DyPdBi (F-43m), Cu substituting for Pd, 1 in 8
functional: DFT (PBEsol)
lattice constant a: 6.642 Å
mean distance from the doped site to its 8 nearest neighbours: 2.868 Å
change in volume per atom: -0.272 %

Ag9BS6 (No. 1)
functional: r2SCAN meta-GGA
lattice constant a: 7.466 Å
lattice constant b: 7.470 Å
lattice constant c: 7.486 Å

ordered Hf1.5Ti1.5Al0.5In0.5 (No. 25)
functional: r2SCAN meta-GGA
lattice constant a: 4.860 Å
lattice constant b: 5.875 Å
lattice constant c: 5.412 Å
density: 8.822 g/cm³
mean distance to the nearest neighbour: 2.929 Å
mean distance from Al to its 12 nearest neighbours: 3.010 Å

Mn2RaO3 (No. 12), Fe incorporated on the Mn sublattice, 1 in every 12 substituted
functional: r2SCAN meta-GGA
lattice constant a: 5.698 Å
lattice constant b: 10.83 Å
lattice constant c: 3.675 Å
mean distance from the doped site to its 5 nearest neighbours: 2.120 Å
change in volume per atom: -0.376 %

Mo3NbTi4C4 (No. 160)
functional: r2SCAN meta-GGA
lattice constant a: 5.990 Å
lattice constant c: 14.95 Å

MgSeO3 (Pnma)
functional: r2SCAN meta-GGA
lattice constant a: 5.914 Å
lattice constant b: 7.643 Å
lattice constant c: 5.002 Å
density: 4.444 g/cm³
mean distance to the nearest neighbour: 1.802 Å
shortest distance between two atoms: 1.725 Å

Pt3ZrMg2 (No. 123), Hf incorporated on the Zr sublattice, 1 in every 4 substituted
functional: r2SCAN meta-GGA
lattice constant a: 3.109 Å
lattice constant c: 10.26 Å
mean distance from the doped site to its 12 nearest neighbours: 2.929 Å
change in volume per atom: 0.430 %

ordered Mg0.25Hg0.5Zn0.25Te (No. 8)
functional: r2SCAN meta-GGA
lattice constant a: 7.848 Å
lattice constant b: 4.543 Å
lattice constant c: 14.96 Å
density: 6.233 g/cm³
mean distance to the nearest neighbour: 2.762 Å
mean distance from Mg to its 4 nearest neighbours: 2.786 Å